PBEsol predicts that C(B) in orthorhombic RuB2 (1 out of 16) has a density of states within about 0.4 eV of the Fermi level of 0.288 states/eV per atom.
vdW-DF-C09 gives Ag4Cu2Al7In in Pm (near configuration) a density of states within about 0.4 eV of the Fermi level of 0.343 states/eV per atom.
HISS predicts that ScHf3Al8 in Cm has a density of states within about 0.4 eV of the Fermi level of 0.261 states/eV per atom.
r²SCAN-L gives V(Nb)⁰ (16-fold site) in Be3Nb in R-3m (supercell size: 48 atoms) a density of states within about 0.4 eV of the Fermi level of 0.352 states/eV per atom.
r2SCAN predicts that Y(i)⁰ in Y4CNSe2 in P2/m (supercell size: 32 atoms) has a density of states within about 0.4 eV of the Fermi level of 0.281 states/eV per atom.
LDA gives V(La)⁰ (site 4 of 5) in MgLa14Bi in P4/mmm (supercell size: 32 atoms) a density of states within about 0.4 eV of the Fermi level of 1.398 states/eV per atom.
PBEsol predicts that Sc3TaCo4 in P4/mmm (remark: doubtful) has a density of states within about 0.4 eV of the Fermi level of 0.729 states/eV per atom.
r²SCAN+SOC gives a neutral Si vacancy (site 2 of 2) in NaPd3Si2 in Imm2 (36-atom cell) a density of states within about 0.4 eV of the Fermi level of 0.271 states/eV per atom.
LDA gives Sr3HfFeRuO9 in P3m1 a density of states within about 0.4 eV of the Fermi level of 0.368 states/eV per atom, a spin polarisation near the Fermi level of -8.63 % and a largest spin moment on one atom of 1.503 μB.
HISS predicts that As(Si) (site 6 of 8) in Mo2Co2Ni3Si8 in R3m (1 out of 24) has a density of states within about 0.4 eV of the Fermi level of 0.284 states/eV per atom.
HISS predicts that vanadium at the W position in hP12-WB2 (1 out of 16) has a density of states within about 0.4 eV of the Fermi level of 0.205 states/eV per atom.
optB88-vdW gives NbMoSe4 in Pmma a density of states within about 0.4 eV of the Fermi level of 0.627 states/eV per atom.
v2-sregTM predicts that Hf2Ti3Al2C3 in R3m has a density of states within about 0.4 eV of the Fermi level of 0.328 states/eV per atom.
r²SCAN+rVV10 gives Mn(Cu) in LaCu2Zn2 in I4/mmm (1 out of 10) a density of states within about 0.4 eV of the Fermi level of 0.651 states/eV per atom, a spin polarisation near the Fermi level of -6.23 %, a net spin moment of the cell of 2.998 μB and a largest spin moment on one atom of 3.870 μB.
LDA predicts that Sb(Se) (next to 2 Ti and 1 Zr) in ZrTiSe4 in P2/m (1 out of 16) has a density of states within about 0.4 eV of the Fermi level of 0.344 states/eV per atom.
HSE06 gives LaAg3Al in I4mm a density of states within about 0.4 eV of the Fermi level of 0.599 states/eV per atom.
HISS gives Gd substituting for Rh in Rh in Fm-3m (1 in 27) (remark: doubtful: the cell isn't fully relaxed) a density of states within about 0.4 eV of the Fermi level of 0.526 states/eV per atom, a spin polarisation near the Fermi level of -23.69 %, a net spin moment of the cell of 0.829 μB and a largest spin moment on one atom of 7.127 μB.
vdW-DF-cx gives 1T'-TaTe2 in C2/m a density of states within about 0.4 eV of the Fermi level of 0.405 states/eV per atom.
LDA gives MnNi3TeSe3 in R3m a density of states within about 0.4 eV of the Fermi level of 0.683 states/eV per atom.
PBEsol gives Vac(V)⁰ in VAu3 in I4/mmm (supercell size: 32 atoms) a density of states within about 0.4 eV of the Fermi level of 0.868 states/eV per atom, a spin polarisation near the Fermi level of 9.25 %, a net spin moment of the cell of 2.948 μB and a largest spin moment on one atom of 2.219 μB.
rev-vdW-DF2 gives V(La)⁰ (site 3 of 5) in La14YAl in P4/mmm (supercell size: 32 atoms) a density of states within about 0.4 eV of the Fermi level of 1.476 states/eV per atom.
PBEsol predicts that AgGa7 in Fm-3m (remark: doubtful) has a density of states within about 0.4 eV of the Fermi level of 0.402 states/eV per atom.
PBEsol predicts that Mo substituting for Ru in Ta2RuPt in I4/mmm (1 in 8) has a density of states within about 0.4 eV of the Fermi level of 0.763 states/eV per atom.
r2SCAN predicts that Mg7In in Fm-3m (remark: doubtful) has a density of states within about 0.4 eV of the Fermi level of 0.374 states/eV per atom.
PBEsol gives BaPdAg in P-6m2 a density of states within about 0.4 eV of the Fermi level of 0.374 states/eV per atom.
r2SCAN gives a neutral O interstitial in CaCu2In in Pmma (32-atom cell) a density of states within about 0.4 eV of the Fermi level of 0.363 states/eV per atom.
PBEsol gives δ-Cr a density of states within about 0.4 eV of the Fermi level of 0.817 states/eV per atom.
r²SCAN+rVV10 predicts that Y(Zn)⁰ in Y2FeZnC in P4/mmm (supercell size: 30 atoms) has a density of states within about 0.4 eV of the Fermi level of 0.537 states/eV per atom, a spin polarisation near the Fermi level of -15.61 % and a largest spin moment on one atom of 1.411 μB.
LDA gives As(Se) (next to 1 Nb and 2 Ti) in a sheet of Nb2TiSe6 (1 out of 18) a density of states within about 0.4 eV of the Fermi level of 0.495 states/eV per atom.
r²SCAN+D3(BJ)-ATM+SOC predicts that V(Ge)⁰ in LaZn2GaGe in P4/nmm (supercell size: 40 atoms) has a density of states within about 0.4 eV of the Fermi level of 0.254 states/eV per atom.
MS-PBEl gives Mo(Ti) in C49 TiSi2 (10% Mo doping) a density of states within about 0.4 eV of the Fermi level of 0.331 states/eV per atom.
BEEF-vdW gives La4Te7 in Cmm2 a density of states within about 0.4 eV of the Fermi level of 0.188 states/eV per atom.